DFT (r2SCAN) predicts that an O atom (bonded to 1 In, 2 Ga and 1 Zn; 3.83 Å from the defect) at an O vacancy holding two H (charge +2; as one H on metal and a hydroxyl; the missing O was bonded to 1 In, 1 Ga and 1 Zn; nearest metals Ga at 2.1 Å, Zn at 2.2 Å, In at 2.7 Å, Ga at 2.8 Å and Zn at 3.1 Å) in amorphous In-Ga-Zn-O (In:Ga:Zn = 1:4:1) (remark: such values missed their lab check; a learned potential made the glass) has a nuclear quadrupole coupling constant C_Q of ¹⁷O of 2.56 MHz and a quadrupole asymmetry parameter η of 0.65. rev-vdW-DF2 gives the elementary step CHC(O)CC(CH)O* + * → CHC(O)CCO* + CH* on Ir(100) a C–C distance at the transition state (breaking bond) of 2.19 Å, a ν‡ (magnitude of the imaginary frequency, fixed slab) of 374 cm^-1, a q_Bader(ads) at the TS of -0.72 e and an E_ZPE(TS) − E_ZPE(IS) of -0.07 eV.